With SevenNet-0 (machine-learned potential), we obtain for Hf2AlKO6 in P4/mmm, No. 123 a formation enthalpy of -2.50 eV per atom. Calculations on ordered WS0.5Se1.5 in P3m1, No. 156 with PBE (remark: doubtful: it includes the strain energy of another functional's geometry) yield a formation enthalpy of -0.60 eV per atom. With SevenNet-l3i5 (machine-learned potential), we obtain for Zn2Mg2S3Se in P3m1, No. 156 a formation enthalpy of -1.08 eV per atom. Calculations on Co3CdN in Pm-3m with PBE yield a formation enthalpy of 0.05 eV per atom. Calculations on Al3Ta4C6 in P6_3/mmc, No. 194 with PBE (remark: doubtful: it includes the strain energy of another functional's geometry) yield a formation enthalpy of -0.38 eV per atom. With PET-OMAD-S (machine-learned potential), we obtain for In3NPAs in P3m1, No. 156 a formation enthalpy of 0.04 eV per atom. With r2SCAN, we obtain for MgZnO2 in Cmmm a formation enthalpy of -2.27 eV per atom. With LDA, we obtain for AlNi2Ti2P in R3m, No. 160 a formation enthalpy of -0.76 eV per atom.